Computed values

At the GFN1-xTB (tight binding) level, Ga₇HgP₄As₄ in No. 1 (middle pair) (remark: doubtful: the cell, or its vacuum, may be too small for this result) shows an interaction energy of the pair (negative for attraction) of 0.000 eV.

According to rVV10+U, Ag4Zn2Sn2S2Te5I in P1 (far pair) (remark: doubtful: it includes the strain energy of another functional's geometry) has an interaction energy of the pair (negative for attraction) of 0.091 eV.

At the PBEsol level, Ti₄In₉Hg in No. 6 (far configuration) (remark: doubtful: the reference from which the result counts may be unsound) shows an interaction energy of the pair (negative for attraction) of 0.020 eV.

According to PET-OMat-S (machine-learned potential), Ag₄Te₁₁SI₄ in No. 1 (far configuration) has an interaction energy of the pair (negative for attraction) of -0.040 eV.